Computed values

| Formula | Symmetry | Functional | Worst-axis resistivity scaling figure of merit ρ0 × λ [×10⁻¹⁶ Ω m²] |
|---|---|---|---|
| ZrTiPt6 intermetallic | P63/mmc | DFT-r2SCAN | 141 |